Computed values

[r2SCAN+rVV10] Y5SiBi4 (I4/m): interband ε2 (0.5 eV) = 14, interband ε2 (0.75 eV) = 27, interband ε2 (1 eV) = 20, interband ε2 (1.25 eV) = 14, interband ε2 (1.5 eV) = 11, interband ε2 (2 eV) = 8.7
[GW (G0W0@r2SCAN)] orthorhombic palladium(IV) fluoride (Fdd2, orthorhombic): calculated band gap = 3.35 eV
[r2SCAN] orthorhombic TiCr5 intermetallic (Cmmm, orthorhombic): mean Bader basin volume (Ti) = 10.8 Å³, mean Bader basin volume (Cr) = 14.2 Å³
[r2SCAN] Ba2GdCu5S6 (C2/m), 155Gd Mössbauer spectrum: isomer shift against a source in SmPd3 (Gd) = 0.56 mm/s, quadrupole coupling (Gd) = -1.23 mm/s, field gradient Vzz (Gd) = -2.80 ×10²¹ V/m², field gradient's asymmetry (Gd) = 0.46